Computed values

Q: What does HSE06+D3(BJ) give for TaBSe in R3̄m?
A: The electronic DOS in a window of about ±0.2 eV centered on the Fermi energy is 0.156 states/eV per atom, the Voigt–Reuss–Hill shear modulus is 81.99 GPa, the aggregate Young's modulus Y (VRH) is 195.1 GPa, the elastic stiffness constant C11 is 331.4 GPa, the elastic stiffness constant C12 is 64.21 GPa and the elastic stiffness constant C13 is 25.40 GPa.

Q: What does r2SCAN-L give for RuSi in Pnma?
A: The electronic DOS in a window of about ±0.2 eV centered on the Fermi energy is 0.706 states/eV per atom and the E − E(CsCl-type) is 24.33 meV per atom.

Task: estimate the LDA result for Sc₃RhIn₃Si₂ in P6̄2m (remark: doubtful).
Answer: electronic DOS in a window of about ±0.2 eV centered on the Fermi energy 0.334 states/eV per atom

Q: What does r²SCAN give for Ag₂CdVTe₄ in I4̄2m?
A: The electronic DOS in a window of about ±0.2 eV centered on the Fermi energy is 0.410 states/eV per atom, the electron spin polarization in an energy window around EF is 79.79 % and the maximum atom-resolved spin moment is 1.638 μB.